First-principles data

With rev-vdW-DF2, we obtain for the transition state for diffusion of H into the ferromagnetic Co(0001) surface (the most weakly bound atom of an adsorbed layer of 10.5 H atoms/nm² (5 per cell), with the others left on the surface, between its most stable site up to 2.15 Å deep and that 2.15 to 4.3 Å deep) a frozen-host vibration frequency of the hydrogen atom for the softer of its two modes transverse to the path of 1476 cm-1 and a higher of the two H vibrational frequencies perpendicular to the path (host atoms fixed) of 1674 cm-1.